DFT results

Task: estimate the r2SCAN+rVV10 result for monoclinic (P21/c) ZrO2 with Gd on 18.8% of the cation sites and compensating vacancies on 4.69% of the O sites (stress-free, one quasi-random Zr26Gd6O61 cell).
Answer: mass density 6.145 g/cm^3 and effective infrared-active mode frequency 332 cm-1

Task: estimate the r2SCAN+rVV10 result for Dy-doped wurtzite AlN with Dy on 8.33% of cation sites (0 GPa, Al44Dy4N48 quasirandom supercell, single configuration).
Answer: mass density 3.982 g/cm^3, effective polar phonon frequency for E ⊥ c 638 cm-1 and effective polar-mode frequency along the c-axis 571 cm-1